First-principles data

vdW-DF3-opt1 run on Pd₄Te [P-42₁c] finished: computed energy band gap = 0.0 eV